amorphous indium gallium zinc oxide with an atomic ratio of In:Ga:Zn = 3:1:1, O atom (neighbours In at 2.10 Å (which has 5 O), In at 2.16 Å (4 O), In at 2.26 Å (6 O), In at 2.45 Å (6 O); 2.27 Å from the defect) at an O vacancy (charge +2; the missing O was bonded to 3 In; nearest metals In at 2.1 Å, In at 2.2 Å, In at 2.3 Å, In at 3.2 Å and In at 3.3 Å), broadening = 1 eV, energy calibrated to expt. ZnO peak
functional: r2SCAN with a full core hole
remark: not checked against measurements; a learned potential made the glass
oxygen K-edge photoabsorption cross section at peak 1 of 2: 0.97 Mb
oxygen K-edge photoabsorption cross section at peak 2 of 2: 0.62 Mb

alpha-quartz silica (space group P3_221, trigonal), complex of a phosphorus atom occupying a silicon lattice site and a magnesium atom occupying a silicon lattice site, charge 0, spin 1/2, about C1 symmetry, nucleus: O with 1 Si at 1.56 Å and 1 Mg at 1.83 Å, 3.05 Å from the atom with the most spin
functional: DD-PBE0 on HSE06 geometries
remark: HSE06, which gave the structure, may spread the hole too far
isotropic hyperfine interaction with the oxygen-17 nucleus: -0.87 MHz
anisotropic ¹⁷O hyperfine coupling constant b (A∥ = a + 2b): -1.85 MHz
e²qQ/h for ¹⁷O: -2.62 MHz
spin density integrated over the atom's Voronoi cell: 0.009 electrons

clean W(110) surface, CF3C2H4SH adsorbed, 1.13 nm² of surface per supercell
functional: transition-state theory on rev-vdW-DF2//r2SCAN+rVV10
remark: this method missed its lab check on desorption
Arrhenius activation energy for molecular desorption (250 °C): 1.63 eV
log10 k_des (k_des in s⁻¹) for desorption of the intact molecule at 150 °C: -0.7
log10 k_des (k_des in s⁻¹) for desorption of the intact molecule at 250 °C: 3.0
log10 k_des (k_des in s⁻¹) for desorption of the intact molecule at 350 °C: 5.5
log10 k_des (k_des in s⁻¹) for desorption of the intact molecule at 450 °C: 7.3

adsorbed layer of N atoms on Al/Co-terminated CoAl(110), slab area 0.91 × 10⁻¹⁴ cm² per cell
functional: optB88-vdW//rev-vdW-DF2
remark: not checked against measurements; the program warned about an electronic state
E_f per adsorbate at 4.4 nm⁻² (average, referenced to N2(g)): -0.48 eV
E_f per adsorbate at 6.6 nm⁻² (average, referenced to N2(g)): -0.37 eV

molybdenum thermal ALD on Mo(111) with Mo((CH3)3CN)2(N(CH3)2)2 in the first half-cycle and O3 in the second, doses: 10 Pa for 2 s then 100 Pa for 10 s, with 5 s purges
functional: a mean-field microkinetic model on optB88-vdW//rev-vdW-DF2 (worse than guessing on published processes)
remark: this model missed its lab check; the model has no sink for the precursor's carbon, so any that stays limits growth; saturation is unsure, as dense layers rebuild the surface; self-limited growth
net Mo growth per cycle at 400 °C: 2.4 atoms/nm²

2H-molybdenum disulfide (space group P6_3/mmc, hexagonal), indium atom occupying a molybdenum lattice site, at the chemical-potential limit giving the lowest formation energy, Δμ(In) = -1.93 eV, Δμ(Mo) = -2.97 eV (elemental references)
functional: r2SCAN+rVV10 with HSE06 band edges
remark: not checked against measurements
defect formation energy at the valence band maximum (q = +1): 4.34 eV
defect formation energy at the valence band maximum (q = -2): 5.58 eV
defect formation energy at the valence band maximum (q = -3): 7.12 eV

4H-silicon carbide, tantalum atom occupying a silicon lattice site, 4H structure, k site of the Si sublattice, defect charge +1
functional: DFT-r2SCAN
Ta-C bond length (3 nearest C atoms): 2.02 Å
spring constant along the Ta–C axis for each of the 3 nearest C atoms: 17.4 eV/Å²
4th shortest Ta–C interatomic distance: 2.03 Å
bond-stretching force constant k between Ta and its 4th closest C atom: 16.1 eV/Å²

bare Ru(0001), reaction Ru(tmm)(CO)3 → C7H5O3Ru* + H* (by C-H scission; Ru(tmm)(CO)3 = tricarbonyl(trimethylenemethane)ruthenium) at a full inhibitor layer of pivalic acid (bound by tBuCOOH → C5H9O2* + ½ H2; 3.8 per nm²), 1.57 nm² cell
functional: r2SCAN+rVV10
remark: the inhibitors move aside, over an unknown barrier
Bader partial charge on the reacting Ru atom in the transition-state structure: 0.12 e
Bader partial charge on the reacting C atom in the transition-state structure: -0.38 e
Bader partial charge on the reacting H atom in the transition-state structure: -0.02 e

cubic Si (silicon) (space group Fd-3m, cubic), strained along the (111) plane normal, no lateral cell relaxation
functional: DFT-r2SCAN
remark: not checked against measurements
ideal strength with lateral strains fixed at zero (first peak in true stress): 20.9 GPa
engineering tensile strain at peak stress: 18 %
ideal-strength-to-longitudinal-modulus ratio (σ_ideal/M): 0.101

the gas-phase dissociation Rh(NO)⁺ → Rh + NO⁺
functional: ωB97M-V//ωB97X-D3(BJ)
remark: not checked against measurements; unsure, as CCSD(T) disagrees; a ground state's spin is unsure; an atom's spin-orbit lowering may be too small
energy change on dissociation at 0 K: 3.79 eV

the reactant complex of the gas-phase oxygen transfer RhCp + N2O → RhOCp + N2, triplet
functional: ωB97M-V//ωB97X-D3(BJ)
remark: not checked against measurements
relative enthalpy at 298 K (vs. separated reactants): -58.8 kJ/mol

tetragonal MoSi2 (molybdenum disilicide) (space group I4/mmm, tetragonal), neutral silicon monovacancy
functional: optB86b-vdW on r2SCAN geometries
remark: not checked against measurements; may not be converged with the cell's size
formation energy referenced to bulk Si: 2.27 eV

adsorbed TiF3 on the Al-terminated γ-TiAl(110) surface
functional: r2SCAN+rVV10//rev-vdW-DF2
remark: the same calculation in rev-vdW-DF2 missed its lab check; the energy of spin polarization is rev-vdW-DF2's; the slab's lower magnetic state isn't used
binding energy to the surface (negative if bound): -2.85 eV
reaction energy of formation from solid titanium, gaseous HF and gaseous H2: -6.32 eV

CH2CNCH2* → CH2NC* + CH2* on Si-terminated CoSi2(111)
functional: rev-vdW-DF2
remark: this method missed its lab check
reaction barrier measured from the adsorbed reactant: 0.67 eV

wurtzite-structure AlN with 16.7% of its cation sites occupied by In, (0001) thin film under +2% biaxial strain, one quasirandom Al40In8N48 supercell, monodomain state
functional: DFT-r2SCAN
remark: not checked against measurements
C11: 330 GPa
C12: 105 GPa
C13: 100 GPa
C33: 310 GPa
C44: 110 GPa

gas-phase reaction IrHF5 → IrF4 + HF
functional: transition-state theory on ωB97M(2)//PBE0-D3(BJ)
remark: not checked against measurements; a lower saddle may have been missed
decadic logarithm of k∞ in s⁻¹ at a temperature of 200 °C: 5.2
decadic logarithm of k∞ in s⁻¹ at a temperature of 300 °C: 6.7
decadic logarithm of k∞ in s⁻¹ at a temperature of 400 °C: 7.8

cubic Y2O3 (space group Ia-3), vacancy of Y, charge +2, spin 3/2, on the Y site with 6 O at a mean 2.28 Å, about C2 symmetry, nucleus: Y with 6 O at 2.18 to 2.62 Å, 4.75 Å from the atom with the most spin, mean of 2 alike
functional: PBEsol on HSE06 geometries
remark: the state is in doubt; the ground state is unsure; the isotropic part lacks core polarization
isotropic part of the ⁸⁹Y hyperfine tensor: 0.51 MHz
A_dip(⁸⁹Y) (A∥ = A_iso + 2A_dip): -0.13 MHz

cubic TiN (titanium nitride) (space group Fm-3m, cubic), [1-10] shear on (110) at fixed hydrostatic p = 8 GPa, other σ_ij relaxed, σ and ε taken with respect to the unsheared state at p
functional: DFT-r2SCAN
remark: past the first instability in r2SCAN
Ti-N bond length (most elongated bond of this type) under a shear strain of 14%: 2.282 Å
Ti-N bond length (most elongated bond of this type) under a shear strain of 17.5%: 2.338 Å
Ti-N bond length (most elongated bond of this type) under a shear strain of 21%: 2.398 Å
Ti-N bond length (most elongated bond of this type) under a shear strain of 24.5%: 2.459 Å
Ti-N bond length (most elongated bond of this type) under a shear strain of 28%: 2.521 Å

Al2O3 layer on the (0001) surface of GaN, O vacancy (charge 0; 4.8 Å into the amorphous Al2O3 from the interface at the Ga face (0001) of GaN; nearest its centre are Al at 1.5 Å, Al at 1.6 Å and Al at 1.9 Å) in a stack
functional: PBEsol on HSE06 geometries
remark: atoms' shifts narrowly missed their lab check; one small model of the interface; the glass has partly ordered
defect-induced initial-state Al 2p CLS of a single atom at 1.5 Å from the centre of the defect: 0.18 eV
defect-induced initial-state Al 2p CLS of a single atom at 1.6 Å from the centre of the defect: -0.13 eV
defect-induced initial-state Al 2p CLS of a single atom at 1.9 Å from the centre of the defect: -0.01 eV
defect-induced initial-state O 1s CLS of a single atom at 2.1 Å from the centre of the defect: 1.05 eV
defect-induced initial-state O 1s CLS of a single atom at 2.4 Å from the centre of the defect: 0.21 eV
defect-induced initial-state O 1s CLS of a single atom at 2.7 Å from the centre of the defect: -0.07 eV

indium zinc oxide (amorphous, 1 In per 1 Zn), H atom (neighbours Zn at 1.69 Å (which has 3 O), In at 1.84 Å (5 O); nearest O at 2.45 and 2.54 Å) at interstitial H (charge -1; as H on metal; nearest metals Zn at 1.7 Å, In at 1.8 Å, Zn at 2.5 Å, In at 2.8 Å and Zn at 3.3 Å)
functional: LAK on r2SCAN geometries
remark: such values missed their lab check, which had only other elements; a learned potential made the glass; usually not the lowest form at this charge
²H quadrupole coupling C_Q (eQV_zz/h): 0.082 MHz
quadrupolar asymmetry: 0.06

amorphous SiOₓ with x = 1.5 (modelled as Si44O66), reaction Si-Si + HF → Si-F + H-Si of one molecule with one Si-Si bond, at one 2.42 Å bond picked for a low transition state, with the attacked Si bonded to 2 O and 2 Si, and the leaving Si to 2 O and 2 Si at angles of 101°, 105° and 125° to the bond
functional: rev-vdW-DF2 on r2SCAN+rVV10 geometries
remark: barely checked against measurements; the glass is a bond-switching model; other bonds change too; probably about 0.2 eV too low, to judge by coupled cluster on molecules
TS energy (relative to the isolated molecule and bare glass): 0.67 eV
ΔE‡ relative to the molecule's lowest minimum beside the bond: 1.01 eV

amorphous InGaZnO4 of low density (5.24 g/cm³), O atom (neighbours Zn at 1.86 Å (which has 4 O), In at 2.17 Å (6 O), Ga at 2.21 Å (5 O), In at 2.21 Å (5 O); 2.59 Å from the defect) at an O vacancy (charge +1; the missing O was bonded to 2 In and 2 Zn; nearest metals In at 1.8 Å, In at 2.1 Å, Zn at 2.2 Å, Zn at 2.3 Å and Ga at 3.4 Å)
functional: LAK on r2SCAN geometries
remark: not checked against measurements; a learned potential made the glass; this form is never the stable one in HSE06
¹⁷O isotropic hfcc: -37.2 MHz
oxygen-17 principal hyperfine parameter A of smallest magnitude: -29.0 MHz
¹⁷O HFC tensor principal value of intermediate magnitude: -29.2 MHz
¹⁷O hyperfine tensor eigenvalue of greatest magnitude: -53.3 MHz

isolated neutral Mn–Lu diatomic system, putative electronic ground state
functional: scalar-relativistic r2SCAN
energy of the next electron configuration found above the lowest at 0.3 Å separation: 0.13 eV
energy of the next electron configuration found above the lowest at 0.35 Å separation: 0.05 eV
energy of the next electron configuration found above the lowest at 0.4 Å separation: 0.25 eV
energy of the next electron configuration found above the lowest at 1.3 Å separation: 0.90 eV
energy of the next electron configuration found above the lowest at 1.4 Å separation: 0.16 eV
energy of the next electron configuration found above the lowest at 1.5 Å separation: 0.52 eV

amorphous Si3N4 with surface densities of 4.3 NH2 and 4.3 NH per nm², reaction MoOF4 → MoOF3* + F* (opening one of the surface's Si-N bonds), 1.16 nm² of surface per supercell
functional: r2SCAN+rVV10
remark: one patch of a glass that a learned potential made; the slab has a lower form
d_TS(Mo–N) of the bond formed in the reaction: 2.08 Å
d_TS(F–Si) of the bond formed in the reaction: 2.26 Å
Mo–F separation at the saddle point for the bond that breaks: 2.05 Å
N–Si separation at the saddle point for the bond that breaks: 1.86 Å
lower bound on the magnitude of the imaginary vibrational frequency at the transition state: 137 cm^-1

gas-phase dissociative electron attachment e⁻ + SiH(NMe2)3 → SiH(NMe2)2⁻ + NMe2
functional: ωB97M-V//ωB97X-D3(BJ)
remark: not checked against measurements
thermochemical reaction threshold ΔE(0 K): 3.08 eV

indium zinc oxide (amorphous, 1 In per 3 Zn), In atom (neighbours O at 2.02, 2.08, 2.10 and 2.12 Å; nearest metal Zn at 2.88 Å; 2.63 Å from the defect) at an O vacancy (charge +1; the missing O was bonded to 1 In and 3 Zn; nearest metals Zn at 1.9 Å, Zn at 1.9 Å, Zn at 2.5 Å, In at 2.6 Å and In at 3.3 Å)
functional: LAK on r2SCAN geometries
remark: a learned potential made the glass; it may ionize in a larger cell; this form is never the stable one in HSE06
s-orbital spin population in the atom's PAW sphere: 0.002 electrons
p-orbital spin population in the atom's PAW sphere: -0.003 electrons
n_d↑ − n_d↓ in the atom's PAW sphere: 0.001 electrons

the third transition state in the aqueous cleavage of the Si-Ge bond of SiF3-GeH3 (a cluster model of SiGe) by F⁻, 3 further explicit waters, etchant at 1 mol/L, associative path; at this point: Si-Ge breaks
functional: B3LYP-D4/C-PCM
Si–Ge(leaving group) distance: 3.713 Å
magnitude of the imaginary vibrational frequency: 42 cm^-1

isolated neutral N–Sr diatomic system, zero of energy at infinitely separated atoms, lowest electronic state obtained
functional: scalar-relativistic PBE0
remark: not checked against measurements
interaction potential at an internuclear distance of 1.6 Å: 0.426 eV
interaction potential at an internuclear distance of 1.8 Å: -1.104 eV
interaction potential at an internuclear distance of 2 Å: -1.305 eV

Pd5InSe (space group P4/mmm), r2SCAN structure
functional: DFT-PBEsol
average Fermi velocity: 4.57 ×10⁵ m/s

fluorinated monoclinic HfO2(-111) surface at a F coverage of 18.3 nm⁻², ligand transfer F* + AlCl(CH3)2 → CH3* + AlFCl(CH3), which hands CH3 to a top Hf atom (originally bonded to 5 F and 3 O; already with 1 CH3 in place of as many F), periodic surface cell, 1.31 nm² in area
functional: r2SCAN+rVV10
remark: the starting surface has a lower form; the surface is metastable, as it has a lower form
ΔZPE of activation from the adsorbed state: 0.01 eV
ZPE correction to the transition-state energy (vs. separated reactants): 0.07 eV
ZPE contribution to the adsorption energy of the unreacted adsorbed state: 0.07 eV

gas-phase dissociative ionization e⁻ + CF3NO → CF2NO⁺ (much stretched) + F + 2 e⁻, parent molecule: trifluoronitrosomethane
functional: r2SCAN-D4//ωB97X-D3(BJ)
remark: a ground state's spin is unsure; DFT may falsely share the charge between the ion's pieces
thermochemical reaction threshold ΔE(0 K): 13.77 eV

amorphous Ga-Zn oxide (Ga:Zn = 1:5), Ga atom (neighbours O at 1.83, 1.84, 1.87 and 1.93 Å; nearest metal Zn at 2.87 Å), defect-free, quenched sample 1
functional: DFT-r2SCAN
remark: not checked against measurements; a learned potential made the glass
Ga 1s binding energy shift in the initial-state approximation, relative to the Ga mean in the pristine film: 0.12 eV